Computed values

| Compound | System | Functional | Remark | Thermodynamic energy threshold E<sub>thr</sub> at 0 K [eV] |
|---|---|---|---|---|
| ligand-anion loss from PdF(acac) by dissociative electron attachment in the gas phase, forming acac⁻ and neutral PdF | acac: acetylacetonato | B2GP-PLYP-D3(BJ)//ωB97X-D3(BJ) | not checked against measurements | 0.05 |